Simulation summary

InGaNAs (P3m1, trigonal), (11-20)-oriented surface, 3.5 Å slab by DFT-PBE => ionization potential 5.11 eV
GaAl2PAs2 (Imm2), (010) surface, 6.0 Å film by HSE06@PBE => electron affinity 4.65 eV
AuAg2 (Cm, monoclinic), point defect V(Ag)^{0} (site 2 of 8), supercell size: 36 atoms, chemical potential limit: Au-rich by DFT-PBEsol => defect formation energy 0.85 eV
Mg3ZnS2Se2 (Fmm2, orthorhombic) by DFT-PBEsol => energy of mixing from Zn2SSe and Mg2SSe in the P-4m2 structure 9.153 meV/atom
WIrO6 (P4/mmm, tetragonal), point defect W(Ir)^{0}, 32 atoms per supercell, pure elements as reference by DFT (r2SCAN) (remark: doubtful) => defect formation energy -7.06 eV
Cs6Cl5Br (Cmmm, orthorhombic), point defect Se(Cl) (site 2 of 3), with 10% selenium by DFT-PBEsol => calculated widest gap near the Fermi level 3.804 eV, calculated gap between filled and empty levels 0.000 eV
Al2NP (R3m), (11-20) surface, 6.9 Å film by rSCAN => ionization potential 5.52 eV
Sb2Te3 (R-3m, rhombohedral), two-dimensional crystal, 3 monolayers by DFT (LDA) => ionization potential 4.82 eV
PbPTe3 (R-3, rhombohedral), two-dimensional crystal, 2 monolayers by r2SCAN+rVV10 => mean distance to the nearest neighbour 2.577 Å, height between the outermost atoms 10.91 Å, mean spacing of the layers 7.150 Å
Sn4Se3S5 (Cm, monoclinic), two-dimensional crystal, 2 monolayers by HSE06@PBE (remark: doubtful) => ionization potential 6.75 eV
Hf2Ta3 (C2/m), (100) surface, 20.7 Å film by rev-vdW-DF2 => work function 3.55 eV
TaWCo6 (P-6m2, hexagonal), point defect Pt(Co) (site 1 of 2), with 5.56% platinum by vdW-DF2 => density of states within about 0.4 eV of the Fermi level 0.782 states/eV per atom, spin polarisation near the Fermi level -10.34 %, net spin moment of the cell 6.035 μB, largest spin moment on one atom 0.459 μB
wurtzite AlAs (P63mc, hexagonal), point defect V(As)^{0}, supercell size: 36 atoms, chemical potential limit: As-rich by PET-OMat-S (machine-learned potential) => defect formation energy 3.73 eV
SnGe3S2Te2 (Pm, monoclinic) by SevenNet-l3i5 (machine-learned potential) => shear modulus (Hill average) 9.09 GPa, Young's modulus (Hill average) 23.79 GPa, highest zone-centre vibration of the computed cell 243.9 cm⁻¹, Poisson's ratio (Hill average) 0.309, longitudinal speed of sound in a polycrystal 2.555 km/s, transverse speed of sound in a polycrystal 1.344 km/s
GaAl5N6, (10-10)-cut slab, ~9 Å slab cut parallel to {11-20} of the hexagonal parent structure, with In occupying the outermost Al sites by optB88-vdW => calculated band gap 1.21 eV
TiTaSi4 (Amm2, orthorhombic), (010)-oriented surface, 3.5 Å slab by PET-MAD-S 1.6 (machine-learned potential) => surface energy 2.07 J/m²